Calculated properties

| Crystal | Space group | Case | Theory | Calculated direct gap Eg,dir [eV] |
|---|---|---|---|---|
| NaAuBr₂ | R-3m | pressurized to 1 GPa | GLLB-SC | 2.334 |